First-principles data

[HSE06@PBE] ordered MgSe0.75Te0.25 (space group P3m1, trigonal): calculated E_gap = 2.5 eV
[r2SCAN+rVV10] MoWAl2N4 (space group P3m1): calculated E_gap = 0.0 eV